Relaxed structures from a DFT study of Hg on Zn's site at the perfect basal screw dislocation in ZnO (P63mc)

They can include metastable forms and reference structures, such as a clean host or a free molecule. Learned potentials proposed many of the starting structures, and made any amorphous part.

The defect in the dipole's cell (HgO288Zn287), relaxed in r2SCAN:
576
Lattice="16.8602 -15.5683 1.6174 16.7856 15.5684 -1.618 0 0 12.941" pbc="T T T"
O 23.575 7.459 -0.678
Zn 10.492 8.06 -0.638
O 12.361 7.458 -0.462
Zn 21.719 8.1 -0.481
O 21.72 10.08 -0.468
Zn 12.361 10.681 -0.468
O 21.706 4.913 -0.382
Zn 12.363 5.485 -0.394
O 17.968 7.484 -0.385
Zn 16.098 8.099 -0.378
O 16.103 10.074 -0.382
Zn 17.969 10.7 -0.378
O 16.104 4.881 -0.302
Zn 17.969 5.51 -0.299
O 17.97 12.675 -0.299
Zn 16.101 13.292 -0.29
O 12.338 2.274 -0.185
Zn 21.677 2.945 -0.203
O 17.958 2.29 -0.135
Zn 16.092 2.91 -0.127
O 16.138 -0.303 0.127
Zn 18.003 0.324 0.119
O 21.782 -0.299 0.173
Zn 12.383 0.313 0.194
O 3.931 2.284 0.208
Zn 30.111 2.91 0.185
Zn 16.124 -2.276 0.295
Zn 23.605 0.416 0.316
O 12.384 -2.908 0.38
Zn 21.728 -2.274 0.409
O 10.538 -0.305 0.412
O 26.322 2.279 0.375
Zn 7.712 2.86 0.46
Zn 10.528 -2.27 0.58
O 7.712 4.837 0.588
Zn 26.378 5.485 0.614
O 10.527 -5.5 0.676
Zn 23.61 -4.917 0.678
O 23.528 -2.963 0.78
Zn 24.514 8.091 0.941
O 27.368 -5.537 0.975
Zn 6.796 -4.859 0.966
O 6.789 -2.879 1.009
O 24.542 4.87 1.04
Zn 9.55 5.459 1.013
O 9.549 7.435 0.979
Zn 27.416 -2.253 1.106
O 20.771 7.495 1.137
O 13.304 10.062 1.149
Zn 20.777 10.699 1.15
Zn 4.927 -2.274 1.224
O 27.373 -0.287 1.22
Zn 24.547 2.898 1.175
O 13.303 4.87 1.225
Zn 20.77 5.523 1.239
O 15.164 7.474 1.24
Zn 13.294 8.089 1.156
Zn 18.903 8.108 1.233
O 18.909 10.083 1.239
Zn 15.166 10.692 1.239
O 29.262 -2.916 1.266
Zn 6.781 0.349 1.29
O 9.486 2.243 1.254
O 18.907 4.89 1.319
Zn 15.166 5.501 1.316
O 15.178 12.666 1.332
Zn 18.906 13.295 1.32
O 4.938 -0.3 1.434
Zn 29.224 0.323 1.435
O 20.749 2.284 1.412
Zn 13.286 2.903 1.436
O 32.963 -0.303 1.494
Zn 1.184 0.321 1.497
O 15.151 2.284 1.489
Zn 18.891 2.917 1.485
O 15.19 -13.283 1.748
O 18.95 -0.298 1.737
Zn 15.193 0.316 1.742
Zn 18.933 -12.654 1.753
O 13.332 -0.309 1.815
Zn 20.816 0.332 1.782
O 29.17 2.282 1.809
Zn 4.876 2.911 1.829
O 18.944 -10.682 1.917
Zn 15.205 -10.064 1.922
O 15.188 -2.9 1.913
Zn 18.919 -2.271 1.92
O 13.339 -10.691 2.016
Zn 20.81 -10.064 2.004
O 15.197 -8.09 1.999
Zn 18.942 -7.466 2.004
O 18.941 -5.492 1.999
Zn 15.197 -4.874 2.002
O 20.775 -2.896 2.022
Zn 13.321 -2.28 1.995
O 24.622 -0.27 1.964
Zn 9.549 0.329 2.019
Zn 27.319 2.906 1.991
O 20.807 -8.091 2.105
Zn 13.33 -7.472 2.086
O 13.331 -5.498 2.099
Zn 20.811 -4.872 2.082
O 6.708 2.248 2.052
O 9.572 -2.892 2.201
O 27.332 4.866 2.234
Zn 6.76 5.468 2.212
O 9.584 -8.105 2.271
Zn 24.559 -7.5 2.304
O 24.573 -5.526 2.288
Zn 9.586 -4.87 2.291
Zn 24.581 -2.239 2.258
O 7.733 -5.496 2.583
Zn 26.417 -4.871 2.573
Zn 7.742 -2.251 2.634
O 10.507 4.847 2.629
O 23.574 7.467 2.56
Zn 10.487 8.087 2.589
O 26.409 -2.89 2.682
Zn 23.581 5.49 2.651
O 3.987 -2.892 2.84
Zn 26.375 0.341 2.845
O 23.533 2.257 2.804
Zn 12.36 5.494 2.841
O 12.352 7.468 2.773
Zn 21.717 8.106 2.755
O 21.72 10.083 2.768
Zn 12.358 10.684 2.763
Zn 30.176 -2.277 2.884
O 7.792 -0.278 2.866
Zn 10.483 2.888 2.875
O 16.103 4.881 2.934
O 21.715 4.891 2.852
Zn 17.968 5.51 2.937
O 17.968 7.484 2.85
Zn 16.098 8.1 2.858
O 16.105 10.074 2.856
Zn 17.971 10.7 2.859
O 17.973 12.675 2.938
Zn 21.699 2.919 3.023
Zn 16.105 13.294 2.951
O 2.126 -0.301 3.112
O 30.164 -0.305 3.051
Zn 3.99 0.332 3.059
Zn 32.026 0.32 3.115
O 12.338 2.273 3.051
O 17.956 2.289 3.101
Zn 16.09 2.91 3.108
O 17.996 -13.281 3.37
Zn 16.131 -12.658 3.365
O 16.135 -0.303 3.362
O 21.764 -0.303 3.407
Zn 12.382 0.313 3.428
Zn 18.002 0.322 3.352
O 3.931 2.283 3.443
Zn 30.116 2.911 3.426
O 16.141 -10.687 3.54
Zn 18.007 -10.06 3.535
O 17.984 -2.896 3.536
Zn 16.119 -2.276 3.531
Zn 23.605 0.354 3.543
O 21.751 -10.686 3.62
Zn 12.402 -10.067 3.635
O 18.003 -8.087 3.622
Zn 16.135 -7.468 3.616
O 16.135 -5.494 3.621
Zn 18.003 -4.871 3.615
O 12.383 -2.909 3.614
Zn 21.75 -2.282 3.617
O 10.537 -0.306 3.646
O 26.313 2.251 3.602
O 12.388 -8.094 3.703
Zn 21.757 -7.472 3.717
O 21.76 -5.494 3.698
Zn 12.389 -4.882 3.715
Zn 7.713 2.859 3.695
Zn 10.527 -2.27 3.815
O 7.716 4.835 3.823
Zn 26.371 5.48 3.849
O 23.61 -8.123 3.919
Zn 10.523 -7.477 3.891
O 10.526 -5.5 3.913
Zn 23.622 -4.862 3.888
O 23.608 -2.884 3.861
O 27.356 -5.503 4.191
Zn 6.797 -4.858 4.201
O 6.791 -2.878 4.245
Zn 9.549 5.472 4.244
O 9.545 7.45 4.207
Zn 24.515 8.096 4.178
Zn 27.367 -2.265 4.302
O 24.536 4.847 4.267
Zn 24.538 2.87 4.394
O 20.773 7.488 4.37
Zn 13.292 8.093 4.39
O 13.299 10.067 4.38
Zn 20.779 10.7 4.387
O 29.221 -2.909 4.487
Zn 4.928 -2.274 4.46
O 27.366 -0.299 4.454
Zn 6.782 0.349 4.525
O 9.486 2.239 4.49
O 13.301 4.873 4.459
Zn 20.773 5.514 4.469
O 15.161 7.476 4.474
Zn 18.906 8.105 4.468
O 18.911 10.081 4.474
Zn 15.164 10.694 4.473
O 20.754 2.285 4.642
O 18.908 4.889 4.553
Zn 15.165 5.502 4.551
O 15.162 12.669 4.562
Zn 18.91 13.297 4.555
O 4.939 -0.299 4.669
O 32.964 -0.302 4.732
Zn 1.185 0.323 4.733
Zn 29.211 0.32 4.669
O 15.149 2.285 4.725
Zn 13.284 2.906 4.67
Zn 18.895 2.916 4.716
O 15.194 -13.281 4.985
Zn 18.933 -12.653 4.988
O 13.329 -0.31 5.05
O 18.945 -0.301 4.972
Zn 15.19 0.317 4.976
Zn 20.809 0.331 5.013
O 29.163 2.28 5.043
O 15.182 -2.902 5.147
Zn 18.932 -2.276 5.145
Zn 4.876 2.911 5.062
O 18.945 -10.681 5.153
Zn 15.206 -10.065 5.158
Zn 20.811 -10.059 5.236
O 15.197 -8.091 5.234
Zn 18.942 -7.466 5.238
O 18.945 -5.49 5.231
Zn 15.194 -4.876 5.236
O 20.796 -2.897 5.233
Zn 13.316 -2.28 5.231
O 24.623 -0.269 5.202
Zn 27.309 2.898 5.22
O 13.34 -10.691 5.253
O 20.809 -8.086 5.334
Zn 13.329 -7.474 5.322
O 13.329 -5.5 5.335
Zn 20.814 -4.873 5.314
Zn 9.549 0.328 5.255
O 6.708 2.249 5.287
O 9.573 -2.891 5.438
Zn 24.578 -2.243 5.441
Zn 6.76 5.467 5.442
O 9.581 -8.11 5.507
Zn 24.553 -7.483 5.531
O 24.561 -5.506 5.505
Zn 9.587 -4.867 5.527
O 27.328 4.859 5.466
O 7.733 -5.493 5.819
Zn 26.41 -4.869 5.807
O 23.575 7.462 5.792
Zn 10.486 8.089 5.821
O 26.401 -2.889 5.909
Zn 7.743 -2.251 5.87
O 10.506 4.849 5.86
Zn 23.582 5.483 5.88
O 23.53 2.259 6.032
O 12.35 7.469 6.007
Zn 21.718 8.102 5.988
O 21.721 10.08 6.003
Zn 12.356 10.684 5.998
O 3.99 -2.891 6.075
Zn 30.155 -2.278 6.105
O 7.792 -0.278 6.102
Zn 26.374 0.333 6.083
Zn 10.483 2.889 6.108
O 21.714 4.892 6.086
Zn 12.359 5.495 6.075
O 17.968 7.484 6.085
Zn 16.099 8.1 6.091
O 16.105 10.075 6.087
Zn 17.972 10.699 6.092
O 16.103 4.881 6.168
Zn 17.969 5.51 6.17
O 17.973 12.675 6.169
Zn 16.106 13.295 6.175
O 2.129 -0.299 6.347
O 30.156 -0.307 6.284
Zn 3.992 0.335 6.295
Zn 32.018 0.319 6.349
O 12.338 2.274 6.286
O 17.956 2.29 6.334
Zn 16.09 2.91 6.342
Zn 21.696 2.92 6.256
O 17.997 -13.28 6.606
Zn 16.133 -12.657 6.603
O 16.13 -0.303 6.596
O 21.754 -0.299 6.641
Zn 17.995 0.323 6.582
Zn 12.383 0.314 6.665
O 3.932 2.285 6.679
Zn 30.11 2.909 6.66
O 16.141 -10.686 6.776
Zn 18.007 -10.06 6.77
Zn 18.001 -4.872 6.846
O 17.98 -2.898 6.755
Zn 16.115 -2.276 6.76
Zn 21.739 -2.278 6.845
Zn 23.596 0.357 6.765
O 26.311 2.248 6.835
O 21.751 -10.686 6.852
Zn 12.397 -10.07 6.87
O 12.387 -8.096 6.939
O 18.002 -8.087 6.855
Zn 16.134 -7.468 6.851
O 16.133 -5.494 6.855
O 21.755 -5.496 6.934
O 12.384 -2.909 6.853
O 10.538 -0.305 6.883
Zn 7.712 2.861 6.93
Zn 21.755 -7.474 6.95
Zn 12.389 -4.882 6.951
O 23.6 -2.887 7.028
O 23.609 -8.123 7.145
Zn 10.522 -7.478 7.126
O 10.527 -5.501 7.148
Zn 23.617 -4.863 7.117
Zn 10.528 -2.27 7.052
O 7.712 4.838 7.059
Zn 26.373 5.479 7.083
O 27.353 -5.501 7.421
Zn 6.796 -4.858 7.438
O 9.547 7.441 7.437
Zn 24.514 8.09 7.413
O 6.791 -2.878 7.481
Zn 27.359 -2.267 7.531
O 24.536 4.853 7.499
Zn 9.55 5.464 7.477
Zn 24.538 2.877 7.619
O 20.772 7.49 7.603
Zn 13.294 8.09 7.623
O 13.303 10.063 7.609
Zn 20.778 10.698 7.621
O 29.213 -2.909 7.718
Zn 4.929 -2.273 7.697
O 27.357 -0.302 7.698
O 9.486 2.243 7.725
O 13.302 4.872 7.692
Zn 20.772 5.517 7.701
O 15.163 7.475 7.708
Zn 18.905 8.106 7.703
O 18.909 10.082 7.709
Zn 15.166 10.693 7.706
Zn 6.782 0.35 7.761
O 18.907 4.891 7.788
Zn 15.166 5.501 7.786
O 15.176 12.667 7.79
Zn 18.907 13.296 7.79
O 4.939 -0.298 7.905
Zn 29.203 0.318 7.904
O 20.75 2.292 7.877
Zn 13.286 2.904 7.905
O 32.964 -0.302 7.963
Zn 1.185 0.322 7.967
O 15.151 2.285 7.961
Zn 18.89 2.919 7.951
O 15.189 -13.281 8.219
Zn 18.933 -12.654 8.224
O 18.933 -0.298 8.205
Zn 15.194 0.316 8.215
Zn 20.792 0.34 8.24
O 13.332 -0.309 8.286
O 29.16 2.279 8.277
Zn 4.877 2.914 8.299
O 18.943 -10.682 8.388
Zn 15.203 -10.065 8.393
O 15.19 -2.9 8.385
O 20.759 -2.901 8.439
Zn 18.904 -2.271 8.371
O 24.611 -0.269 8.427
O 13.338 -10.692 8.488
Zn 20.81 -10.064 8.469
O 15.197 -8.09 8.47
Zn 18.94 -7.467 8.472
O 18.935 -5.493 8.465
Zn 15.196 -4.875 8.472
Zn 20.805 -4.876 8.546
Zn 13.322 -2.28 8.467
Zn 9.549 0.33 8.491
O 6.708 2.25 8.523
Zn 27.304 2.895 8.455
O 20.805 -8.092 8.564
Zn 13.329 -7.475 8.556
O 13.331 -5.5 8.57
Zn 24.57 -2.245 8.613
O 9.582 -8.111 8.742
O 24.565 -5.524 8.723
O 9.573 -2.892 8.673
O 27.327 4.858 8.701
Zn 6.761 5.473 8.68
Zn 24.556 -7.5 8.757
Zn 9.586 -4.869 8.763
Zn 26.406 -4.873 9.041
O 23.575 7.457 9.028
Zn 10.491 8.071 9.05
O 7.733 -5.498 9.054
O 26.386 -2.891 9.146
Zn 7.743 -2.251 9.106
O 10.506 4.852 9.098
Zn 23.585 5.475 9.119
O 12.356 7.464 9.242
Zn 21.72 8.101 9.222
O 21.721 10.08 9.237
Zn 12.361 10.68 9.23
O 3.988 -2.892 9.31
Zn 30.174 -2.275 9.322
O 7.792 -0.277 9.337
Zn 26.36 0.33 9.333
O 23.527 2.296 9.26
Zn 10.483 2.891 9.344
O 21.71 4.902 9.322
Zn 12.362 5.49 9.311
O 17.968 7.485 9.32
Zn 16.098 8.1 9.326
O 16.102 10.075 9.323
Zn 17.969 10.7 9.327
O 16.104 4.881 9.403
Zn 17.968 5.511 9.405
O 17.97 12.675 9.405
Zn 16.101 13.292 9.414
O 30.161 -0.305 9.513
Zn 3.991 0.335 9.53
O 12.338 2.274 9.521
Zn 21.686 2.934 9.493
O 2.128 -0.299 9.582
Zn 32.022 0.32 9.582
O 17.958 2.289 9.571
Zn 16.092 2.91 9.578
O 17.995 -13.28 9.841
Zn 16.131 -12.657 9.836
O 16.137 -0.304 9.834
Zn 18.003 0.323 9.828
O 21.736 -0.291 9.87
Zn 12.383 0.313 9.899
O 3.932 2.286 9.914
Zn 30.109 2.907 9.893
O 16.14 -10.686 10.011
Zn 18.007 -10.06 10.006
O 17.995 -2.893 10.007
Zn 16.125 -2.276 10.002
Zn 23.561 0.401 9.953
O 21.753 -10.682 10.088
Zn 12.396 -10.071 10.105
O 18.004 -8.086 10.093
Zn 16.135 -7.467 10.087
O 16.135 -5.492 10.091
Zn 18.004 -4.87 10.084
O 23.478 -2.963 10.083
O 12.385 -2.908 10.087
Zn 21.663 -2.265 10.057
O 10.539 -0.305 10.118
O 26.315 2.25 10.073
O 12.387 -8.096 10.174
Zn 21.745 -7.492 10.185
O 21.729 -5.517 10.168
Zn 12.39 -4.882 10.185
Zn 7.713 2.862 10.166
Zn 23.597 -4.917 10.33
Zn 10.529 -2.27 10.287
O 7.713 4.84 10.294
Zn 26.367 5.479 10.316
O 23.612 -8.113 10.384
Zn 10.522 -7.479 10.361
O 10.527 -5.501 10.383
O 27.361 -5.52 10.642
Zn 24.513 8.091 10.647
Zn 6.796 -4.858 10.672
O 6.79 -2.879 10.716
Zn 27.405 -2.285 10.748
O 24.537 4.842 10.739
Zn 9.548 5.472 10.714
O 9.545 7.453 10.675
O 20.771 7.496 10.839
O 13.298 10.063 10.849
O 29.26 -2.917 10.936
Zn 4.928 -2.274 10.931
O 27.37 -0.321 10.929
Zn 24.534 2.855 10.88
O 13.304 4.869 10.927
Zn 20.769 5.525 10.938
O 15.163 7.475 10.944
Zn 13.294 8.089 10.861
Zn 18.903 8.108 10.939
O 18.908 10.083 10.944
Zn 15.163 10.692 10.943
Zn 20.778 10.697 10.856
Zn 6.782 0.35 10.995
O 9.486 2.242 10.96
O 18.906 4.891 11.023
Zn 15.167 5.501 11.021
O 15.172 12.666 11.03
Zn 18.906 13.294 11.025
O 4.938 -0.299 11.14
Zn 29.215 0.312 11.137
O 20.755 2.293 11.117
Zn 13.287 2.902 11.14
O 32.962 -0.303 11.198
Zn 1.184 0.32 11.203
O 15.152 2.284 11.195
Zn 18.893 2.919 11.187
O 18.952 -0.299 11.447
Zn 15.193 0.315 11.45
O 15.189 -13.281 11.454
Zn 18.932 -12.656 11.459
O 13.332 -0.309 11.521
Zn 20.815 0.342 11.498
O 29.16 2.274 11.513
Zn 4.877 2.913 11.535
O 18.942 -10.684 11.624
Zn 15.203 -10.065 11.628
O 15.189 -2.9 11.62
Zn 18.931 -2.273 11.625
O 24.635 -0.002 11.618
O 13.338 -10.694 11.723
Zn 20.809 -10.069 11.708
O 15.198 -8.091 11.705
Zn 18.941 -7.464 11.709
O 18.941 -5.487 11.704
Zn 15.197 -4.875 11.708
O 20.804 -2.891 11.719
Zn 13.322 -2.28 11.702
Zn 9.549 0.329 11.725
Zn 27.31 2.914 11.682
O 20.803 -8.097 11.807
Zn 13.33 -7.473 11.79
O 13.332 -5.499 11.805
Zn 20.812 -4.873 11.789
O 6.708 2.25 11.757
O 9.572 -2.892 11.907
Hg 24.585 -2.241 11.853
O 27.331 4.87 11.934
Zn 6.761 5.473 11.916
O 9.581 -8.111 11.976
Zn 24.552 -7.482 12
O 24.557 -5.489 11.971
Zn 9.586 -4.869 11.997
O 7.733 -5.497 12.289
Zn 26.44 -4.933 12.289
Zn 7.743 -2.251 12.34
O 10.505 4.851 12.33
O 26.619 -2.982 12.422
Zn 23.584 5.476 12.351
O 3.987 -2.893 12.545
Zn 26.412 0.383 12.548
O 23.515 2.327 12.54
Zn 30.162 -2.286 12.572
O 7.792 -0.278 12.572
Zn 10.483 2.89 12.578
O 2.127 -0.301 12.817
O 30.16 -0.312 12.752
Zn 3.99 0.333 12.765
Zn 32.021 0.316 12.818
O 17.995 -13.282 13.076
Zn 16.131 -12.658 13.071
O 16.14 -10.686 13.246
Zn 18.007 -10.06 13.241
O 17.992 -2.895 13.24
O 21.753 -10.683 13.326
Zn 12.401 -10.065 13.339
O 18.004 -8.086 13.328
Zn 16.135 -7.468 13.322
O 16.135 -5.493 13.327
Zn 18.004 -4.871 13.322
O 12.389 -8.092 13.408
Zn 21.748 -7.488 13.423
O 21.741 -5.513 13.405
Zn 12.39 -4.882 13.42
O 23.614 -8.113 13.62
Zn 10.523 -7.478 13.594
